DFT results

[rev-vdW-DF2] 6-monolayer-thick WSe2 film with AbA/BcB/CaC/AbA/BcB/CaC stacking order, site order: bottom to top, uppercase = anion (remark: not checked against measurements; sensitive to the choice of valence shells): per-interface interlayer cohesive energy = 22.50 meV Å⁻²